| formula | symmetry | system | functional | result |
|---|---|---|---|---|
| Zn2MgWO6 | P2_1/c, no. 14 | - | GGA-PBEsol | formation energy per atom -2.01 eV per atom |
| Ag2CdSiSTe3 | Cm | - | revPBE0 | calculated minimum direct energy gap 1.876 eV |
| NbTaInC | P-3m1, no. 164 | - | r²SCAN+SOC | formation energy per atom -0.52 eV per atom |
| MgFePd6 | P4/mmm, no. 123 | ε_biax = -1% in the (001) plane | GGA-PBEsol | electronic density of states near the Fermi level (within about 0.2 eV) 0.892 states/eV per atom; spin polarization near the Fermi level -6.60 %; max. atomic spin moment m_s 3.168 μB; magnetocrystalline anisotropy K per atom (K > 0 for an easy axis) 0.013 meV per atom; K_MCA (> 0 for an easy axis) 0.140 MJ/m³; μ_orb of the most magnetic element 0.059 μB |
| C6H8N8Se8 | C2/m, no. 12 | pressure: 3 GPa | HISS | calculated band-gap energy 0.00 eV |
| tetragonal CaTiO3 | I4/mcm | -4.5% biaxial strain in the (001) plane | PET-OMat-S (machine-learned potential) | strain energy 47.92 meV per atom; mean biaxial stress (tension positive) -16.00 GPa |
| CoNiSi2 | Pmc2_1, no. 26 | ε_biax = +0.5% in the (001) plane | r²SCAN | electronic density of states near the Fermi level (within about 0.2 eV) 0.312 states/eV per atom; strain energy 0.551 meV per atom; mean biaxial stress (tension positive) 1.453 GPa |
| AlBN2 | P-4m2 | - | GW (G₀W₀@PBE) | calculated band-gap energy 4.05 eV |